Calculated properties

Crystal  Symmetry  Case  Method  Energy relative to the unstrained cell [meV/atom]  Mean in-plane stress, positive in tension [GPa]
monoclinic CoRuSi₂  P2₁  -3% biaxial strain in the (001) plane  PET-OMat-S (machine-learned potential)  22.32  -10.26